First-principles data

optB86b-vdW run on CsAcSe2 [P63/mmc], +0.8% biaxial strain in the (11-20) plane finished: strain energy per atom = 0.814 meV atom⁻¹, average in-plane stress (tensile positive) = 0.451 GPa
PET-MAD-S 1.6+D3(BJ) (machine-learned potential) run on CdAt2 [R-3m] finished: c44 = 8.78 GPa, Hill-averaged Poisson ratio = 0.284
MACE-MPA-0 (machine-learned potential) run on Y2Au2Te [P-6m2] (remark: without LO-TO splitting) finished: maximum zone-center phonon frequency (no LO-TO splitting) = 161 cm⁻¹
r²SCAN+D3(BJ) run on TeSe2 [R-3m], +0.5% uniaxial strain along [1-100] finished: theoretical band gap = 0.21 eV
r2SCAN meta-GGA run on MgHgSn2P4 [I-4], -1.6% uniaxial strain along [001] (remark: without LO-TO splitting) finished: maximum zone-center phonon frequency (no LO-TO splitting) = 366 cm⁻¹
DFT (PBEsol) run on Li5PS [P4/mmm], +1.6% uniaxial strain along [001] finished: static relative permittivity = 14.6
r2SCAN meta-GGA run on BaCdS2O8 [R-3], on the lattice of BaMgS2O8 finished: static relative permittivity = 7.4
r2SCAN meta-GGA run on BaMg [Fd-3m] finished: crystallographic density Dx = 3.676 g/cm³, mean nearest-neighbour distance = 3.620 Å, lattice parameter a = 8.360 Å, average Mg-site bond length (8 nearest neighbors) = 3.620 Å